First-principles data

Calculations on CuCd2InSe4 in I-42m with r2SCAN+rVV10 yield a magnetic moment of 0.0 μB per atom.
With r2SCAN, we obtain for Ti2Zn2Al in Cmmm (remark: the magnetic order is undecided) a magnetic moment of 0.3 μB per atom.
Calculations on cubic CsRh4Sb12 (cesium rhodium antimonide) in Im-3 with r2SCAN yield a magnetic moment of 0.0 μB per atom.
Calculations on NaC10NF14 in P-1 with r2SCAN yield a magnetic moment of 0.0 μB per atom.
With PBEsol, we obtain for cubic InNb3N4 (indium niobium nitride) in Pm-3m a magnetic moment of 0.0 μB per atom.
Calculations on Hg3ZnS4 in P-43m with r2SCAN+rVV10 yield a magnetic moment of 0.0 μB per atom.
Calculations on Rb2AgCrCl6 in Fm-3m with r2SCAN yield a magnetic moment of 0.0 μB per atom.
With r2SCAN+rVV10, we obtain for orthorhombic Mn2FeO5 (manganese iron oxide) in Cmcm a magnetic moment of 0.2 μB per atom.
With r2SCAN, we obtain for monoclinic Y3Te2Se2 in C2/m a magnetic moment of 0.0 μB per atom.
With r2SCAN+U, we obtain for rhombohedral Sc3CrO6 (scandium chromium oxide) in R-3 (remark: the magnetic order is undecided) a magnetic moment of 0.3 μB per atom.
Calculations on tetragonal Sr3GeO5 in P4/ncc with HSE06 yield a magnetic moment of 0.0 μB per atom.
Calculations on tetragonal Ti-Pd compound TiPd2 in I4/mmm with r2SCAN yield a magnetic moment of 0.0 μB per atom.
With r2SCAN, we obtain for Ni5O4(AsO4)2 in C2/m a magnetic moment of 0.0 μB per atom.
Calculations on monoclinic ordered Sr0.25Ca0.75SnO3 in Pm with r2SCAN yield a magnetic moment of 0.0 μB per atom.
Calculations on orthorhombic Cs2Te2 (cesium telluride) in Pbam with HSEsol yield a magnetic moment of 0.0 μB per atom.
Calculations on monoclinic Ni4TiGeO8 in Cm with r2SCAN+U yield a magnetic moment of 0.3 μB per atom.